crystal, symmetry, case, functional, remark, result
nickel trialuminide, "R3̄m, #166", -, EAM (force field), doubtful: it relaxed to a cell whose proportions differ from the given one's by over 8%, volume per atom 14.2 A^3/atom
wurtzite germanium carbide, "P6₃mc, #186", hexagonal wurtzite as starting point, LDA, -, ΔE (vs. P63/mmc phase) -554.2 meV/atom
LuFePt, Imma, -, PBE, -, ρ 13.83 g/cc; average distance from each atom to its closest neighbor 2.704 Å; a-axis length 4.995 Å; unit-cell parameter b 5.489 Å; unit cell dimension c 7.463 Å; ⟨d⟩ from the Lu site to its 16 NNs 3.116 Å
EuBi₂Al₂O₇, "R32, #155", -, PBE+U, -, a-axis length 5.503 Å; unit cell dimension c 23.69 Å